{"formula": "e + CrO(OH) → OH + CrO+ + 2e (dissociative ionization, gas phase)", "xc": "ωB97M-V//ωB97X-D3(BJ)", "remark": "not checked against measurements; unsure, as CCSD(T) disagrees", "thermochemical threshold energy at 0 K [eV]": 12.54}